DFT results

Within r2SCAN, a nickel self-interstitial in Nb<sub>3</sub>Co<sub>3</sub>Ni<sub>17</sub>P<sub>6</sub> (R3m) is found to have a binding energy (BE) of one additional Ni atom of -1.69 eV, an effective volume of one added nickel atom of 7.6 Å^3 and a change in the cell's net magnetic moment due to a single nickel interstitial of 4.7 μB.